First-principles data

| Compound | Case | Theory | Remark | E_ads (negative if bound) [eV] | Change in adsorbate binding energy from the clean surface (positive = weakened, negative = strengthened) [eV] |
|---|---|---|---|---|---|
| SiH4 on the Ni-terminated (100) surface of δ-Ni2Si (axes b < a < c) bearing 2.9 PF3 species per nm² | in-plane cell area 1.05 nm² | RPBE//rev-vdW-DF2 | the same calculation in rev-vdW-DF2 missed its lab check on clean surfaces | -0.87 | 0.23 |
| C2H5-precovered Ru(0001) (4.9 C2H5 per nm²) with adsorbed (CH3)3CNH2 | in-plane cell area 1.02 nm² | optB88-vdW//rev-vdW-DF2 | the same calculation in rev-vdW-DF2 missed its lab check on clean surfaces; the layer rearranges into a higher form than its reference, and a lower one may exist; the layer has a lower arrangement that the search missed; the search may have missed a lower arrangement of the layer | -0.75 | 0.74 |